DFT results

monoclinic Al4GaP4As (Cm)
functional: DFT (PBEsol)
static permittivity: 11.2

monoclinic Ta6C5 (C2/m)
functional: PET-MAD-S 1.6 (machine-learned potential)
shear modulus (Hill average): 118.7 GPa
Young's modulus (Hill average): 302.2 GPa
highest zone-centre vibration of the computed cell: 647.1 cm⁻¹
Poisson's ratio (Hill average): 0.273
longitudinal speed of sound in a polycrystal: 5.135 km/s
transverse speed of sound in a polycrystal: 2.870 km/s

MnNiN2 (I-42d), Cu substituting for Ni, 1 in 8
functional: HSE12
density of states within about 0.4 eV of the Fermi level: 0.411 states/eV per atom

tetragonal ZnPd4Sr2Si3 (P-4m2)
functional: SevenNet-l3i5 (machine-learned potential)
elastic constant C44: 29.05 GPa
Poisson's ratio (Hill average): 0.384

triclinic Zn4SiGe3O12 (P-1)
functional: rigid-ion Morse (force field)
bulk modulus: 222 GPa

trigonal MnLiKCl6 (P312)
functional: HSE12s
largest spin moment on one atom: 3.554 μB

orthorhombic Mo2V (Cmcm), (010)-oriented surface, t_film = 19.5 Å
functional: hybrid DFT (HSE06)
computed band gap: 0.00 eV

Na4TlI5 (Immm)
functional: DFT (r2SCAN)
hole mass (harmonic mean over directions): 0.674 m_e